At the DFT-r2SCAN level, the N-vacancy pair ($\mathrm{N_{i}}$–$\mathrm{Va_{La}}$) in LaSi$_{2}$ [I4$_{1}$/amd, #141] shows a relaxation volume V$_{rel}$ calculated with a supercell of 216 lattice sites of 5.5 Å3, a separation between the defect atom and its nearest Si neighbour of 1.74 Å, a d(N–vac) of 3.55 Å and a Q$_{Bader}$(N), defect atom of -2.25 e.

At the DFT-HSE06 level, the Ca-Nb pair ($\mathrm{Ca_{Zr}}$–$\mathrm{Nb_{Zr}}$) in baddeleyite (ZrO$_{2}$) (lowest formation energy configuration for each q) (remark: not checked against measurements) shows a V$_{rel}$ (q = -1, E$_{F}$ = VBM) of 3.2 Å3, a defect relaxation volume in charge state -1 at E$_{F}$ = E$_{CBM}$ of 3.8 Å3, a sensitivity of the defect formation energy to biaxial tensile strain in the (001) plane, charge state -1, electron chemical potential at the VBM of -95 meV/% and a linear coefficient of E$_{f}$(ε) for uniaxial stress in the [100] direction, ε > 0 in tension, charge state -1, ε$_{F}$ at the VBM of -53 meV/%.